{"compound": "MoCo₂", "space_group": "Fd-3m, No. 227", "system": "at the lattice parameters of NbCo₂", "method": "DFT-PBEsol", "average DOS within approximately ±0.2 eV of the Fermi level [states/eV per atom]": 1.624, "spin polarisation in the vicinity of the Fermi level [%]": -31.37, "largest atomic spin magnetic moment [Bohr magnetons]": 0.778}